DFT results

formula, system, functional, remark, "maximum energy along the proposed reaction path, relative to the gas-phase reactant [eV]"
"dissociation of adsorbed Si₃H₈ into adsorbed SiH₃SiH₂SiH₂ and H on the I-covered, Si-terminated NbSi₂(10-12) surface (5.2 I nm⁻²)", periodic surface cell of 1.53 square nanometres, RPBE//rev-vdW-DF2, "the surface itself rearranges; the layer rearranges into a higher form than its reference, and a lower one may exist; any barrier to entering the layer is left out; no saddle, as the path falls straight to the products", 0.64
the reaction IrCl(CO)3* → Ir(CO)3* + Cl* on Ir(111) precovered with 21.3 B per nm², 1.03 nm² cell, rev-vdW-DF2, "this method missed its lab check on clean surfaces' barriers; the surface itself rearranges; the layer rearranges into a higher form than its reference, and a lower one may exist; the search may have missed a lower arrangement of the layer; no saddle, as the path falls straight to the products", -2.38
reaction PtF6* → PtF5* + F* on Si-terminated PtSi(011) (axes b < a < c) precovered with 3.8 CH3 per nm², periodic surface cell of 1.58 square nanometres, RPBE//rev-vdW-DF2, "any barrier to entering the layer is left out; no saddle, as the path falls straight to the products; further bonds break past the saddle", -5.88
the reaction CoCp(CO)2* → Co(CO)2* + (Cp)* on Co/Si-terminated CoSi(100) precovered with 2.6 N(CH3)2 per nm², 1.56 nm² cell, rev-vdW-DF2, "this method missed its lab check on clean surfaces' barriers; no saddle, and the path may rise further", -1.78
"loss of one Br atom from adsorbed CH₃Br to the Hf/N-terminated HfN(100) surface, leaving CH₃* and Br*", -, RPBE//rev-vdW-DF2, "no saddle, as the path falls straight to the products; a reactant or product has no intact minimum", -0.16
the reaction O2* → 2 O* on Ru(0001) precovered with 1.3 hfac per nm², "1.59 nm² cell, hfac: hexafluoroacetylacetonate", r²SCAN+rVV10//rev-vdW-DF2, the same calculation in rev-vdW-DF2 missed its lab check on clean surfaces' barriers; any barrier to entering the layer is left out; no saddle was found on the path, -2.17
SiH₃N(CH₃)₂* → N(CH₃)₂* + SiH₃* on C54-TiSi₂(111) (Si-terminated) with 8.8 CH₃/nm² preadsorbed, periodic surface cell of 1.36 square nanometres, RPBE//rev-vdW-DF2, "the barrier may be far too high, as the path may not begin at the reactant's lowest pose; the surface itself rearranges; the layer rearranges into a higher form than its reference, and a lower one may exist; may include a further rebuilding of the surface; the barrier may be far too high, as the top wasn't joined to the reactant; no saddle, as the path falls straight to the products", 3.94
the reaction AlH3(N(CH3)3)* → AlH2(N(CH3)3)* + H* on Al-terminated Al3Ti(110) precovered with 10.0 Cl per nm², 1.4 nm² cell, optB88-vdW//rev-vdW-DF2, "the same calculation in rev-vdW-DF2 missed its lab check on clean surfaces' barriers; the layer has a lower arrangement that the search missed; the surface itself rearranges; the layer rearranges into a higher form than its reference, and a lower one may exist; may include a further rebuilding of the surface; any barrier to entering the layer is left out; no saddle, and the path may rise further", -0.77